Computed values

At the PBEsol level, Cs6OTe2 [P-3m1] shows an E_form of -1.07 eV atom⁻¹.

According to MACE-MPA-0 (machine-learned potential), Mg2HfGe3O10 [Cm] has an E_form of -2.37 eV atom⁻¹.

At the r2SCAN level, trigonal S₄Te₂Zr₃ [P3m1, #156] (remark: doubtful: it includes the strain energy of another functional's geometry) shows an E_form of -1.55 eV atom⁻¹.

At the r²SCAN+rVV10 level, hexagonal Al₃PtSi₂Y₃ [P-62m, #189] shows an E_form of -0.96 eV atom⁻¹.

At the PET-OMat-S (machine-learned potential) level, orthorhombic AlB₃Bi₂P₂ [Cmm2, #35] shows an E_form of 0.41 eV atom⁻¹.

At the PBEsol level, orthorhombic Al₂Co₄NbTi [Pmm2, #25] shows an E_form of -0.28 eV atom⁻¹.

At the BLYP level, Nb2Cu3Ag [P-6m2] (remark: doubtful: it includes the strain energy of another functional's geometry) shows an E_form of 0.13 eV atom⁻¹.

At the RPA@r²SCAN level, KCl2 [C2/m] (remark: doubtful: it includes the strain energy of another functional's geometry) shows an E_form of -1.49 eV atom⁻¹.

According to r²SCAN+rVV10, monoclinic HfPtS₃Se [Cm, #8] (remark: doubtful: it includes the strain energy of another functional's geometry) has an E_form of -1.17 eV atom⁻¹.

According to PBEsol, cubic CsF₆Tc [Fm-3m, #225] has an E_form of -2.31 eV atom⁻¹.

According to rVV10, monoclinic AuO₄Sb [C2/c, #15] has an E_form of -0.78 eV atom⁻¹.

At the mBEEF level, trigonal Br₃Cs₂Rb [P-3m1, #164] shows an E_form of -2.09 eV atom⁻¹.

At the LDA level, trigonal O₆PbRaS [P312, #149] (remark: doubtful: it includes the strain energy of another functional's geometry) shows an E_form of -1.71 eV atom⁻¹.

According to r2SCAN, tetragonal Ba₂MnO₂P₂Zn₂ [I4/mmm, #139] has an E_form of -1.56 eV atom⁻¹.

According to HSE06, tetragonal GeLi₂MoN₄ [I-4, #82] (remark: doubtful: two programs disagree under PBEsol) has an E_form of -0.43 eV atom⁻¹.

At the r²SCAN+D3(BJ) level, hexagonal As₂Ca₃P [P-62m, #189] (remark: doubtful: it includes the strain energy of another functional's geometry) shows an E_form of -1.30 eV atom⁻¹.

At the RPA@r²SCAN level, orthorhombic PdSi₂Ta₂ [Immm, #71] shows an E_form of -0.55 eV atom⁻¹.

According to MACE-MPA-0 (machine-learned potential), tetragonal NbTaW₆ [P4/mmm, #123] has an E_form of -0.07 eV atom⁻¹.

According to HSE06, Co3Si2 [R-3m] (remark: doubtful) has an E_form of -0.23 eV atom⁻¹.

According to r²SCAN+rVV10, monoclinic CaMnO₈Te₂ [C2/m, #12] has an E_form of -1.57 eV atom⁻¹.

According to PET-OMAD-S (machine-learned potential), tetragonal Ag₄MgP₂ [P4₂/mnm, #136] has an E_form of -0.05 eV atom⁻¹.

According to AM05, tetragonal AgScTa [P4/nmm, #129] has an E_form of -0.10 eV atom⁻¹.

According to BEEF-vdW, tetragonal As₄BeMgSi₂ [I-42m, #121] has an E_form of -0.18 eV atom⁻¹.

At the r2SCAN level, tetragonal Ag₂BaO₂ [I4₁/amd, #141] shows an E_form of -1.28 eV atom⁻¹.

At the vdW-DF-cx level, rhombohedral GePt₂SiTi₂ [R3m, #160] shows an E_form of -0.88 eV atom⁻¹.

At the r2SCAN level, ilmenite MgO₃Sn shows an E_form of -2.35 eV atom⁻¹.

At the PBEsol level, trigonal KNaS₂Zn [P3m1, #156] shows an E_form of -0.65 eV atom⁻¹.

According to rev-vdW-DF2, Sn2CdS2Se [P3m1] has an E_form of -0.55 eV atom⁻¹.

At the MACE-MPA-0 (machine-learned potential) level, monoclinic Mg₃Se₅Zn₂ [C2/m, #12] shows an E_form of -0.91 eV atom⁻¹.

According to LAK, orthorhombic LaMg₂Pd₂Si₄Y [C222, #21] (remark: doubtful: it includes the strain energy of another functional's geometry) has an E_form of -0.69 eV atom⁻¹.

At the vdW-DF level, tetragonal IrRu₃Sc₆Tl₂ [I4mm, #107] (remark: doubtful: it includes the strain energy of another functional's geometry) shows an E_form of -0.61 eV atom⁻¹.

According to PBEsol, tetragonal GeSi [P-4m2, #115] has an E_form of 0.01 eV atom⁻¹.